the prereaction complex for the ligand exchange InH<sub>2</sub>(CH<sub>3</sub>)(g) + AlH<sub>3</sub>(g) → InH<sub>3</sub>(g) + AlH<sub>2</sub>(CH<sub>3</sub>)(g) (in the singlet electronic state) was studied in ωB97X-D3(BJ), where its In-C bond length (bond that breaks during the reaction) equals 2.13 angstrom, its Mayer bond order for the indium–carbon bond that undergoes cleavage in the reaction equals 1.06, its Al-H bond length (bond that breaks during the reaction) equals 1.73 angstrom, its Mayer bond order for the aluminum–hydrogen bond that undergoes cleavage in the reaction equals 0.58, its d(In–H) for the bond formed by the reaction equals 1.95 angstrom and its MBO of the In–H bond that forms in the reaction equals 0.36. CCCHCHCO(ads) → CHCHCC(ads) + CO(ads) on Ir(100) was studied in harmonic transition-state theory on RPBE//rev-vdW-DF2, where its log₁₀ of the forward rate constant k<sub>f</sub> (s⁻¹) at 200 °C equals 9.9, its log₁₀ of the forward rate constant k<sub>f</sub> (s⁻¹) at 300 °C equals 10.5, its log₁₀ of the forward rate constant k<sub>f</sub> (s⁻¹) at 400 °C equals 10.9 and its log10(k<sub>rev</sub>/s⁻¹) at 300 °C, per site at unit coverages equals 0.8. Within DD-r2SCAN, the Zn-vacancy pair (ZnAl–VO) in α-Al<sub>2</sub>O<sub>3</sub> (most stable geometry for each charge state) (remark: not checked against measurements) is found to have a lowest principal value of the defect elastic dipole, q = -1, Fermi energy at the valence-band maximum (expansion positive) of -0.2 eV, an intermediate principal value of the elastic dipole tensor (positive = expansive) for charge state -1, Fermi level at the VBM of 4.6 eV and a most positive principal value of the elastic dipole tensor for charge state -1, Fermi level pinned at the VBM (positive for an expansive defect) of 10.5 eV. Within r2SCAN-D4//rev-vdW-DF2, OsOF<sub>5</sub> in the solid state (molecular crystal, space group No. 33, 4 formula units per primitive cell) (remark: the same calculation in rev-vdW-DF2 missed its lab check on differences between like compounds) is found to have a sublimation energy at 0 K without ZPE of 53.0 kJ/mol, a ΔH<sub>sub</sub>(298 K) of 48.0 kJ/mol and a D4 vdW part of the vibrationless sublimation energy of 23.5 kJ/mol. Within rev-vdW-DF2, the formation of Mo(C<sub>6</sub>H<sub>6</sub>)* and C<sub>6</sub>H<sub>6</sub>* from Mo(C<sub>6</sub>H<sub>6</sub>)<sub>2</sub>* on (10-11)-oriented hexagonal MoSi<sub>2</sub> with a terminating Si layer (remark: this method puts whole depositions too far uphill) is found to have a reaction energy at infinite separation of the adsorbed species of -2.14 eV. Within binary-encounter-Bethe (BEB) theory on G0W0 levels//ωB97X-D3(BJ), gaseous ZrF4(NMe3) (name: tetrafluoro(trimethylamine)zirconium) (remark: not checked against measurements) is found to have a σ<sub>max</sub> (total electron-impact ionization) of 18.9 Å² and an electron energy E<sub>max</sub> at peak ionization cross section of 96 eV. Within r2SCAN, Ge on Si's site in Ni3Si in Pm-3m is found to have a Ge Bader charge of 0.25 e, a Ge magnetic moment of 0.01 Bohr magnetons, a relaxation volume of 2.5 Å³ and a minimum Ge-Ni distance of 2.48 angstrom. A vacancy of Al next to a vacancy of N in wurtzite AlN in P63mc (net spin 1 μB at charge +3 and 0 μB at charge +2, in a metastable form at charge +2) was studied in r2SCAN (remark: the spin is unsure; may be a broken-symmetry spin state; one charge would lose its carrier to a band; such barriers missed their lab check, and real ones can be far lower), where its classical h⁺ capture barrier (CCD curve crossing, q<sub>initial</sub> = +2) equals 0.26 eV and its Marcus activation energy for hole capture by the defect in charge state +2 equals 0.26 eV. The reaction Al-O + HCl → Al-Cl + H-O of one molecule with one Al-O bond in Al<sub>3</sub>O<sub>3</sub>N in non-crystalline form (at one 1.72 Å bond picked as typical, with the attacked Al bonded to 3 O and 1 N, and the leaving O to 3 Al at angles of 109° and 144° to the bond, in the product) was studied in r2SCAN+rVV10 (remark: a learned potential made the glass; other bonds change too; the molecule falls apart with no barrier; the attacked bond doesn't fully break), where its net Bader charge of the aluminum atom under attack equals 2.47 e, its q<sub>Bader</sub>(leaving O) equals -1.52 e, its net Bader charge on the reacting molecule's Cl equals -0.89 e and its Bader effective charge of the H atom that undergoes transfer equals 0.63 e. Within HSE06 on r2SCAN geometries, an O atom (neighbours Ga at 1.82 Å (which has 4 O), Zn at 1.93 Å (3 O), Zn at 1.95 Å (4 O); 3.51 Å from the defect) at an O vacancy holding one H (charge 0; as H on metal; the missing O was bonded to 4 Zn; nearest metals Zn at 2.0 Å, Zn at 2.0 Å, Zn at 2.1 Å, Zn at 2.3 Å and Zn at 3.5 Å) in amorphous Ga-Zn-O with Ga:Zn = 1:5 (remark: not checked against measurements; a learned potential made the glass; it may ionize in a larger cell; this form is never the stable one in HSE06) is found to have a one-third of the trace of the ¹⁷O hyperfine tensor of -66.3 MHz, an oxygen-17 principal hyperfine parameter A of smallest magnitude of -56.4 MHz, a ¹⁷O hyperfine tensor eigenvalue of second-largest magnitude of -57.0 MHz and a largest-magnitude ¹⁷O A-tensor principal component of -85.6 MHz. A B-on-Sb substitution (BSb) in ordered AlSb<sub>0.5</sub>As<sub>0.5</sub> in P-4m2 (alloy with ordered site occupancies) was studied in HSE06 (remark: not converged with the cell's size; may be too deep), where its zero-phonon line for electron capture in charge state -1 equals 0.82 eV, its lattice relaxation energy for electron capture by the -1 charge state equals 0.33 eV, its mean phonon energy ħω for electron capture at q = -1 equals 43 meV, its lower bound on the Huang–Rhys factor S for electron capture in charge state -1 equals 7.9, its classical electron capture barrier ΔE<sub>b</sub> (initial charge -1) equals 0.18 eV and its vertical emission energy for radiative electron capture by the -1 state equals 0.49 eV. A Li-on-Al substitution (LiAl) in Al<sub>3</sub>Ni<sub>2</sub> in P-3m1 (most stable of the symmetry-inequivalent sites, chemical-potential limits from the pure elements or the onset of spontaneous vacancies, other compounds neglected) was studied in RPBE on r2SCAN geometries (remark: not checked against measurements), where its defect formation energy of dissolved Li, Ni-rich chemical potentials, bulk Li reference equals 0.27 eV and its defect formation energy of dissolved Li, Al-rich chemical potentials, bulk Li reference equals 1.26 eV. Within r2SCAN+rVV10//rev-vdW-DF2, MoI<sub>4</sub>* → MoI<sub>3</sub>* + I* on Mo(110) precovered with 23.2 B/nm² (cell cross-section 1.12 nm^2) (remark: the same calculation in rev-vdW-DF2 missed its lab check on clean surfaces' barriers; the saddle is mainly another motion than the bond's breaking) is found to have an activation barrier relative to the adsorbed reactant of 0.08 eV and a saddle-point energy with respect to the gaseous reactant of -3.90 eV. Within PBEsol, the band of the torsion of OH bonded to Hf (the higher in wavenumber of 2 such; one mode per cell) at the reacting site before the step O-Hf(C5H5)(OH)2* + H2O → O-Hf(OH)3* + CpH (earlier: HfCp(NMe2)3 binds at O-H and loses NMe2 as HNMe2, then H2O replaces the grafted group's NMe2 with OH, releasing HNMe2 (twice)) on α-cristobalite SiO2(101) with 4.9 single silanols per nm² (1.6 nm² cell) (remark: not checked against measurements; less sure, as it couples to atoms that were held; rough, from few k-points) is found to have an IR intensity per cell summed over both in-plane directions of 53 km/mol. A surface Ta atom (bonded to 10 Ta, and to 2 Cl and W of the adsorbate; 0.2 Å above the adsorbate-free surface's top heavy atom) beside reacted WCl5 (split into ClW (on Ta) and 4 × Cl (on Ta)) on pristine tantalum (110) substrate (θ = 0.81 nm⁻²) was studied in PBEsol ΔSCF on r2SCAN+rVV10 geometries (remark: its lab check passed, but had no case like this; other products may be lower), where its binding energy of the Ta 4f7/2 photoemission line (zero at the Fermi level, calibrated using one measured line) equals 22.42 eV and its XPS chemical shift of Ta 4f7/2 from the substrate component equals 0.86 eV. Within PBEsol on r2SCAN+rVV10 geometries, a free-standing (110) film of 6 cation layers cut from rutile (P42/mnm) TiO2 (2×1 cell, bare, doped with 1 La for Ti and 1 F for O per 38 Å² cell, dopants in the middle layers) (remark: not checked against measurements) is found to have a solution energy (taking up hexagonal La2O3 and HF and giving off rutile TiO2 and H2O) of 1.015 eV per La and a vacuum-level step change abs(ΔE<sub>vac</sub>(doped) − ΔE<sub>vac</sub>(undoped)) of 1.50 eV. Hf(N(CH3)2)3(NH3)Cp adsorbed on Hf/N-terminated HfN(100) was studied in rev-vdW-DF2 (remark: some starts fell apart, so it may be short-lived), where its nearest surface N distance from adsorbate Hf equals 2.26 angstrom, its shortest Hf-Hf bond length at the adsorbate/surface interface equals 3.15 angstrom, its nearest surface Hf distance from adsorbate N equals 2.29 angstrom, its maximum Hf-N bond length within the adsorbate equals 2.42 angstrom, its maximum C-N bond length within the adsorbate equals 1.48 angstrom and its maximum Hf-C bond length within the adsorbate equals 2.69 angstrom. A Cl-on-O substitution (ClO) in C-type Y<sub>2</sub>O<sub>3</sub> (charge -1, spin 1, about C1 symmetry, nucleus: O with 4 Y at 2.23 to 2.28 Å, 6.76 Å from the atom with the most spin) was studied in HSE06, where its isotropic ¹⁷O hyperfine constant A<sub>iso</sub> equals -8.19 MHz, its anisotropic ¹⁷O hyperfine coupling constant b (A∥ = a + 2b) equals -1.86 MHz, its ¹⁷O NQCC equals -0.80 MHz, its η<sub>Q</sub> equals 0.79, its Voronoi spin population of the atom equals 0.068 electrons and its s-projected spin magnetization within the atom's PAW sphere equals 0.002 electrons. perovskite SrZrO3 with 1 Mg for Sr in 8 formula units (stress-free, space group Pm) was studied in r2SCAN+rVV10 (remark: not checked against measurements), where its fraction of O character at the top of the valence band equals 0.96, its normalized projection of the CBM onto Zr atoms equals 0.84, its normalized projection of the CBM onto Sr atoms equals 0.09 and its normalized projection of the CBM onto O atoms equals 0.07. strontium-doped Hf<sub>0.5</sub>Zr<sub>0.5</sub>O<sub>2</sub>, antipolar orthorhombic phase (Pbca), 6.25% of cation sites doped, 3.12% of oxygen sites vacant as compensation (film constrained in plane to the (111) net of the polar phase, biaxially strained by +2%, own lowest-energy orientation, alloy modeled by one Hf<sub>15</sub>Zr<sub>15</sub>Sr<sub>2</sub>O<sub>62</sub> SQS) was studied in r2SCAN+rVV10, where its average QTAIM atomic charge of Sr equals 1.61 e, its average QTAIM atomic charge of Hf equals 2.72 e, its average QTAIM atomic charge of Zr equals 2.68 e and its average QTAIM atomic charge of O equals -1.36 e. A surface O atom (bonded to Zr, and to S of the adsorbate; accepting an H bond from Cl; 0.4 Å above the adsorbate-free surface's top heavy atom) beside reacted SOCl2 (split into OS (on O and Zr), HCl (with H from the slab, on Zr) and Cl (on Zr)) on ZrO<sub>2</sub>(-111) (monoclinic, hydroxylated, bridging OH at 4.5 nm⁻²) (θ = 0.75 nm⁻²) was studied in r2SCAN on r2SCAN+rVV10 geometries (remark: other products may be lower), where its initial-state Bader charge of O (no core hole) equals -1.33 e and its final-state partial charge on O from Bader analysis, including the charge of the core hole equals -0.79 e. Zn migration by the vacancy mechanism in VN in P-6m2 (on N's site, paired with a vacancy of N) was studied in RPBE on r2SCAN geometries (remark: not checked against measurements; an upper bound; a structure wasn't relaxed in its final electronic state; activation energies built on it missed their lab check), where its migration energy in the (001) plane equals 2.64 eV, its upper-bound activation energy for migration in three dimensions equals 3.77 eV and its peak energy of the highest impurity–vacancy exchange step, measured from the most strongly bound impurity–vacancy pair equals 0.32 eV. Within PBEsol, 4-atom Sb cluster on H-covered Si(100)-(2×1), each dimer atom bearing one H (lowest total energy among the structures sampled, no cluster-surface reaction) (remark: the same calculation in r2SCAN+rVV10 missed its lab check; a much lower form may have been missed; rests on an intact structure that is metastable against reacting with the surface; the flat form isn't level) is found to have an island binding energy per atom with respect to well-separated adatoms (> 0 if bound) of 1.80 eV, a dissociation energy for loss of one atom as an isolated adatom of 3.30 eV and a fragmentation energy into adsorbed clusters of 2 and 2 atoms of 3.20 eV. the gas-phase dissociative ionization e⁻ + InMe3(OMe2) → InMe2(OMe2) + CH3⁺ + 2 e⁻ was studied in CCSD(T)//ωB97X-D3(BJ) (remark: not checked against measurements), where its thermodynamic threshold (T = 0 K) equals 12.65 eV.